DFT results

When Pb2Sn2TeSSe2 [P4/mmm] is calculated with DFT (LDA), the formation enthalpy is -0.4 eV per atom. When Sm2Mn6Fe11C3 [R-3m] is calculated with DFT-PBE, the formation enthalpy is 0.0 eV per atom. When Sr2CoZn2F10 [C2/m] is calculated with PBE+U, the formation enthalpy is -3.2 eV per atom. When Ge2InSbTe5 [P-3m1] (P-3m1 order with 33% unlike pairs) is calculated with DFT (LDA), the formation enthalpy is -0.1 eV per atom. We ran PBE+rVV10L on InGaPAs [P3m1] (remark: doubtful: it includes the strain energy of another functional's geometry) and found that its formation enthalpy is -0.2 eV per atom. We ran DFT (LDA) on PdAuSn8 [C222] and found that its formation enthalpy is -0.2 eV per atom. When SnPbSSe [Pmc21] is calculated with r²SCAN+rVV10, the formation enthalpy is -0.6 eV per atom. When Hf3SnS8 [I-42m] is calculated with DFT-PBE, the formation enthalpy is -1.1 eV per atom.